- wurtzite-derived Zn2PN3, +2% biaxial strain in the (010) plane: SevenNet-0+D3(BJ) (machine-learned potential) mean atomic volume 10.8 Å³/atom
- B3 BeS, +1% biaxial strain in the (111) plane: GAM E_strain 1.770 meV/atom, average in-plane stress (σ_xx + σ_yy)/2 (tensile > 0) 2.069 GPa
- Ti2NbSi2 in No. 127, -3% uniaxial strain along [110]: HSE06 theoretical band gap E_g 0.00 eV
- CuGaSeTe in No. 24: r2SCAN maximum distance from Ga to its first-shell neighbors 2.611 Å
- BaTiF6 in No. 166, +2.4% uniaxial strain along [11-20]: B3PW91 theoretical direct band gap 6.974 eV
- ZrNi6Al in No. 123, -1.5% biaxial strain in the (110) plane: r2SCAN mean atomic volume 11.7 Å³/atom
- Hf2TiSe6 in R-3: optB86b-vdW (remark: doubtful: the gap is so narrow that the bands may be crossed or inverted) theoretical band gap E_g 0.02 eV
- AuBC4N4 in No. 215, on the lattice of CuBC4N4: ωB97X theoretical band gap E_g 10.07 eV
- K2NbF4 in No. 139: HSE06 (remark: doubtful: it relaxed to a cell whose proportions differ from the given one's by over 8%) formation enthalpy -2.28 eV atom⁻¹
- CdCu2O3 in No. 59: WC density of states N(E) averaged over approximately E_F ± 0.4 eV 0.294 states/eV per atom
- BiInSe2 in No. 166: PBEsol formation enthalpy -0.38 eV atom⁻¹
- PtAu3 in No. 12: EAM (force field) mean atomic volume 16.5 Å³/atom